Task: estimate the DD-PBE0 on HSE06 geometries result for a zinc divacancy (Va_Zn–Va_Zn) in IGZO [P2/m] (Ga and Zn ordered in rows, charge -1, spin 1/2, about C1 symmetry, nucleus: In with 6 O at 2.08 to 2.27 Å, 4.67 Å from the atom with the most spin) (remark: the isotropic part lacks core polarization).
Answer: indium-115 isotropic HFC constant -1.05 MHz and b(¹¹⁵In) (A∥ = a + 2b) 0.54 MHz